Computed values

PET-OMAD-S (machine-learned potential) gives In<sub>6</sub>AlGaSe<sub>8</sub> [P-42m, No. 111] (remark: doubtful: the cell and its end members may not have kept one structure) a mixing enthalpy with respect to I-42m In<sub>3</sub>GaSe<sub>4</sub> and I-42m In<sub>3</sub>AlSe<sub>4</sub> of -0.006 meV atom⁻¹.